{"compound": "Cr6AlGaN2", "space_group": "Fm-3m", "method": "PET-OMat-S (machine-learned potential)", "E_f [eV per atom]": -0.30}
{"compound": "cadmium mercury zinc telluride CdHgZnTe3", "space_group": "Cm, No. 8", "method": "r2SCAN meta-GGA", "remark": "without LO-TO splitting", "ω_max(Γ) [cm^-1]": 172}
{"compound": "MoNi3", "space_group": "P63/mmc", "method": "BLYP", "remark": "doubtful: it includes the strain energy of another functional's geometry", "structural energy difference relative to the I4/mmm form [meV per atom]": 30.26}
{"compound": "cadmium mercury magnesium telluride CdHg2MgTe4", "space_group": "I-4, No. 82", "method": "SG4", "E_f [eV per atom]": -0.32}